Simulation summary

ZnInGaO4 (#160), Be incorporated on the Zn sublattice (BeZn), ordered host, 1×10²⁰ defects per cm³ in charge state 0
functional: HSE06 (partly with r2SCAN force constants) + T-matrix and Boltzmann transport
remark: the same calculation in r2SCAN missed its lab check; the real, disordered material conducts heat much less well
mean defect-induced phonon scattering rate at 0.5 THz: 0.018 ns⁻¹
mean defect-induced phonon scattering rate at 1 THz: 0.24 ns⁻¹
mean defect-induced phonon scattering rate at 1.5 THz: 1.5 ns⁻¹
mean defect-induced phonon scattering rate at 2 THz: 2.4 ns⁻¹